Calculated properties

LAK on r2SCAN geometries predicts that a Zn atom (bonded to 4 O; 3.96 Å from the defect) at an O vacancy holding one H (charge -1; as H on metal; the missing O was bonded to 1 In and 3 Zn; nearest metals Zn at 1.5 Å, Zn at 1.8 Å, In at 2.0 Å, Zn at 2.5 Å and Zn at 3.1 Å) in amorphous In-Zn mixed oxide with a molar In-to-Zn ratio of 1:3 (remark: such values missed their lab check; a learned potential made the glass; it may ionize in a larger cell; metals trap two of the electrons, and in HSE06 such forms are almost never as stable as charge +1; the sign means little, as η is near 1) has a quadrupole coupling C_Q of ⁶⁷Zn of 12.5 MHz.
r2SCAN with semicore states predicts that a Zn atom (bonded to 4 O at 1.93 to 2.12 Å) in amorphous InGaZnO4 quenched at 270 K/ps (no defects, quench #6) (remark: such values missed their lab check; a learned potential made the glass) has a quadrupole coupling C_Q of ⁶⁷Zn of 25.4 MHz.
LAK on r2SCAN geometries predicts that a Zn atom (bonded to 4 O; 3.93 Å from the defect) at interstitial H (charge +1; as a hydroxyl; nearest metals In at 2.5 Å, Zn at 2.7 Å, In at 2.8 Å, Ga at 2.9 Å and In at 3.1 Å) in amorphous In-Ga-Zn oxide (In:Ga:Zn = 2:1:2) (remark: such values missed their lab check; a learned potential made the glass) has a quadrupole coupling C_Q of ⁶⁷Zn of 28.5 MHz.
HSE06 on r2SCAN geometries predicts that a Zn atom (with a share of the trapped electrons; neighbours O at 1.86, 1.87 and 1.95 Å; nearest metal Zn at 3.09 Å; 2.55 Å from the defect) at an O vacancy (charge 0; the missing O was bonded to 1 In and 3 Zn; nearest metals In at 1.3 Å, Zn at 1.7 Å, Zn at 2.4 Å, Zn at 2.6 Å and Zn at 3.5 Å) in amorphous In-Zn oxide (In:Zn = 1:2) (remark: such values missed their lab check; a learned potential made the glass) has a quadrupole coupling C_Q of ⁶⁷Zn of 55.4 MHz and a field-gradient asymmetry η of 0.29.
HSE06 on r2SCAN geometries predicts that a Zn atom (bonded to 4 O; 3.65 Å from the defect) at an O vacancy holding one H (charge +1; as H on metal; the missing O was bonded to 2 In and 2 Zn; nearest metals Zn at 1.8 Å, In at 2.1 Å, In at 2.3 Å, Zn at 2.5 Å and In at 3.1 Å) in amorphous In-Ga-Zn oxide (In:Ga:Zn = 1:1:2) (remark: such values missed their lab check; a learned potential made the glass) has a quadrupole coupling C_Q of ⁶⁷Zn of -18.6 MHz.
LAK on r2SCAN geometries predicts that a Zn atom (bonded to 4 O; 3.77 Å from the defect) at interstitial H (charge +1; as a hydroxyl; nearest metals Zn at 2.2 Å, Ga at 2.5 Å, Ga at 2.8 Å, Zn at 2.8 Å and In at 3.0 Å) in amorphous In-Ga-Zn-O (In:Ga:Zn = 3:1:2) (remark: such values missed their lab check; a learned potential made the glass; the sign means little, as η is near 1) has a quadrupole coupling C_Q of ⁶⁷Zn of 18.1 MHz.
DFT-r2SCAN predicts that a Zn atom (bonded to 4 O; 3.19 Å from the defect) at an O vacancy holding one H (charge -1; as H on metal; the missing O was bonded to 4 Zn; nearest metals Zn at 1.1 Å, Zn at 1.6 Å, Zn at 2.2 Å, Zn at 3.2 Å and Zn at 3.3 Å) in amorphous In-Ga-Zn-O (In:Ga:Zn = 1:1:4) (remark: such values missed their lab check; a learned potential made the glass; metals trap two of the electrons, and in HSE06 such forms are almost never as stable as charge +1; includes a lasting rearrangement of the glass) has a quadrupole coupling C_Q of ⁶⁷Zn of 21.3 MHz and a field-gradient asymmetry η of 0.72.
HSE06 on r2SCAN geometries predicts that a Zn atom (bonded to 4 O; 3.43 Å from the defect) at interstitial H (charge -1; as H on metal; nearest metals In at 1.9 Å, Ga at 2.0 Å, Ga at 2.1 Å, Ga at 2.8 Å and Zn at 3.4 Å) in amorphous In-Ga-Zn-O (In:Ga:Zn = 4:2:3) (remark: such values missed their lab check; a learned potential made the glass; usually not the lowest form at this charge) has a quadrupole coupling C_Q of ⁶⁷Zn of -20.8 MHz.